Th3N2S2F2 (I4mm) was studied in vdW-DF3-opt2, where its density ρ equals 8.60 g/cc and its ΔE vs. competing phases equals 52 meV atom⁻¹.

SmPtSi$_3$ (I4mm) was studied in r²SCAN, where its formation energy per atom equals -0.81 eV/atom.

CeCo4B4-type Rh4ErB4 was studied in r²SCAN, where its formation energy per atom equals -0.65 eV/atom.

Within r²SCAN, a (0001) slab of CsLi$_3$Pt$_6$ (P-62m) (alt. termination) is found to have a surface energy σ of 0.60 J m-2.

SiHF2[N(CH3)2] at 400 °C was studied in B3LYP-D3(BJ) saddle energies with OrbMol vibrations in transition-state theory, where its log₁₀(selectivity for oxide) equals 3.62.

InCrO4Cl (P4/n) was studied in r2SCAN+rVV10, where its density ρ equals 3.84 g/cc, its ΔE vs. competing phases equals 19 meV atom⁻¹ and its cohesive energy (E$_{coh}$) equals 4.45 eV/atom.

BAs with Be impurities at 10^19.67 cm⁻³, grown at 875 °C under conditions corresponding to 0.6 on a scale from anion-poor (0) to anion-rich (1) was studied in HSE (25% exact exchange, 33% in cubic BN) defect energies in mass action (remark: in holes, at the solubility limit), where its log10 of the maximum achievable doping in cm⁻³ equals 18.95.

K$_2$LiGaF$_6$ doped with trivalent chromium was studied in our DFT code and PySCF (periodic CASCI), where its ²E_g energy level equals 1.943 eV, its position of the ⁴T_2g absorption band equals 1.840 eV and its emitted photon energy equals 1.443 eV.